* substitutional Mo at a site 1.8 Å below the Cu(100) surface: rev-vdW-DF2 (remark: this method missed its lab check on pure metals) ΔE<sub>sub</sub> (Mo from Mo(s), Cu to Cu(s)) 1.73 eV, impurity segregation energy, E(this site) − E(same site type 5.4 Å deep) 0.03 eV
* single B-for-Mo substitution 1.7 Å deep in the Si-terminated (10-11) slab of hexagonal MoSi<sub>2</sub>, B relaxes off the site: BEEF-vdW on rescaled rev-vdW-DF2 geometries (remark: the same calculation in rev-vdW-DF2 missed its lab check on pure metals) ΔE for host + BH<sub>3</sub>(g) → host with B in place of one Mo + 3/2 H<sub>2</sub>(g) + Mo(s) 1.83 eV
* Ni in place of one Si atom 0.4 Å below the Si-terminated TaSi2(10-12) surface: r2SCAN+rVV10 on rescaled rev-vdW-DF2 geometries (remark: the same calculation in rev-vdW-DF2 missed its lab check on pure metals) substitution energy relative to bulk Si and ferromagnetic bulk Ni 1.31 eV, impurity segregation energy, E(this site) − E(same site type 4.2 Å deep) 0.15 eV
* Cl in place of one Ni atom 3.4 Å below the ferromagnetic Ni(100) surface: r2SCAN+rVV10 on rescaled rev-vdW-DF2 geometries (remark: the same calculation in rev-vdW-DF2 missed its lab check on pure metals) substitutional defect formation energy E<sub>f</sub> (Cl source: gaseous HCl − ½ H<sub>2</sub>, Ni sink: ferromagnetic solid Ni) 3.16 eV, impurity segregation energy, E(this site) − E(same site type 5.2 Å deep) -0.06 eV
* iridium in place of an molybdenum atom in amorphous Mo<sub>2</sub>C, mean over sites: PBEsol on r2SCAN geometries (remark: not checked against measurements; a learned potential made the glass) site-substitution energy against elemental bulk Ir and Mo 0.21 eV
* single Al-for-Si substitution 2.5 Å under the mixed Ni–Si termination of NiSi(111), axes b < a < c: BEEF-vdW on rescaled rev-vdW-DF2 geometries (remark: the same calculation in rev-vdW-DF2 missed its lab check on pure metals) ΔE<sub>sub</sub> (Al from Al(s), Si to Si(s)) -0.07 eV, impurity segregation energy, E(this site) − E(same site type 4.9 Å deep) 0.06 eV
* substitutional Mo at a site 4.2 Å below the Ru(0001) surface: rev-vdW-DF2 (remark: this method missed its lab check on pure metals) ΔE<sub>sub</sub> (Mo from Mo(s), Ru to Ru(s)) -0.23 eV
* Mo substituting for one Si atom at a depth of 4.5 Å in Si-terminated IrSi(011), axes b < a < c: rev-vdW-DF2 (remark: this method missed its lab check on pure metals; a whole plane shifted sideways, so it may depend on the slab's size) ΔE<sub>sub</sub> (Mo from Mo(s), Si to Si(s)) 2.10 eV
* C in place of one Zr atom 4.6 Å below the Si-terminated ZrSi2(021) surface, axes c < a < b, C relaxes off the site: r2SCAN+rVV10 on rescaled rev-vdW-DF2 geometries (remark: the same calculation in rev-vdW-DF2 missed its lab check on pure metals) formation energy of substitutional C at the Zr site with respect to CH<sub>4</sub>(g) − 2 H<sub>2</sub>(g) and Zr(s) 6.86 eV
* Al substituting for one Nb atom at a depth of 0.7 Å in Si-terminated NbSi<sub>2</sub>(10-12): rev-vdW-DF2 (remark: this method missed its lab check on pure metals) ΔE<sub>sub</sub> (Al from Al(s), Nb to Nb(s)) 1.40 eV, impurity segregation energy, E(this site) − E(same site type 4.1 Å deep) -1.64 eV
* substitutional F on the Ti site 4.2 Å below the Si-terminated C49-TiSi<sub>2</sub>(021) surface, axes a < c < b, F relaxes off the site: rev-vdW-DF2 (remark: this method missed its lab check on pure metals; the real surface would probably be partly covered by its own adatoms) E<sub>f</sub>(F_Ti) vs. HF(g) − 0.5 H<sub>2</sub>(g) and solid Ti 4.50 eV, impurity segregation energy, E(this site) − E(same site type 4.5 Å deep) 0.50 eV
* Br in place of one W atom 4.4 Å below the W(110) surface: BEEF-vdW on rescaled rev-vdW-DF2 geometries (remark: the same calculation in rev-vdW-DF2 missed its lab check on pure metals) E<sub>f</sub>(Br_W) vs. HBr(g) − 0.5 H<sub>2</sub>(g) and solid W 5.25 eV